{"compound": "Cu (copper)", "space_group": "No. 225", "system": "pair of substitutional silicon atoms on the Cu sublattice, 108-site supercell, pair separation 4.40 Å, lattice-site separation 4.37 Å, 2 common host neighbors", "method": "DFT (r2SCAN)", "remark": "this method missed its lab check on indium's pairs in Cu and Ag; may not be converged with the k-mesh", "binding energy Eb (positive values indicate an attractive interaction) [eV]": -0.007}
{"compound": "Rh(CH2CHCH2)(a) → Rh(CH2CHCH)(a) + H(a) on RhAl(110)-Al/Rh", "method": "rev-vdW-DF2", "remark": "this method puts whole depositions too far uphill", "ΔEr (each adsorbed species calculated separately) [eV]": 0.13}
{"compound": "ZnInGaO4 (indium gallium zinc oxide)", "space_group": "No. 160", "system": "substitutional Be impurity at the In site, growth conditions chosen to minimise the dopant's formation energy, chemical potentials of -4.85 eV (Be) and -2.98 eV (In) referenced to the elements", "method": "r2SCAN with HSE06 band edges + a polaron self-interaction correction", "remark": "not checked against measurements", "defect formation energy at the valence band maximum (q = 0) [eV]": 3.80}
{"compound": "gaseous Mo(NtBu)(OH)2", "system": "name: (tert-butylimido)dihydroxomolybdenum", "method": "ωB97X-D3(BJ)", "remark": "a ground state's spin is unsure", "Hirshfeld charge on Mo [e]": 0.56, "net Hirshfeld charge on the t-butylimido ligand [e]": -0.18, "Hirshfeld charge on each OH ligand [e]": -0.19}